compound & symmetry & system & functional & mean electron effective mass [electron masses] \\
\hline
MgZn4S4Te & Imm2 & - & LDA & 0.15 \\
CdAg$_{2}$SiS$_{3}$Te & Cm & (001) plane strained biaxially by +2.4% & GGA-PBEsol & 0.13 \\